DFT results

When an arsenic-for-zirconium substitution in m-ZrO₂ is calculated with r²SCAN, the shortest As–O bond length, q = +1 is 1.82 Å, the off-center distance of the As dopant, charge state +1 is 0.27 Å, the shortest As–O bond length, q = -1 is 1.84 Å and the off-center distance of the As dopant, charge state -1 is 0.37 Å.